Calculated properties

| Compound | Symmetry | Method | Result |
|---|---|---|---|
| rubidium plutonium selenide (Rb$_2$PuSe$_3$) | C2/m, #12 | HSE06 with independent particles, at long wavelengths | static-limit birefringence Δn(0) at the HSE06 independent-particle level 0.267; zero-frequency refractive index n(0) from HSE06 bands in the IPA 2.36 |
| tribarium silicate (Ba$_3$SiO$_5$) | I4/mcm, #140 | DD-r2SCANH with spin-orbit coupling | excess of the smallest direct bandgap over the fundamental bandgap at the DD-r2SCANH level 0.03 eV |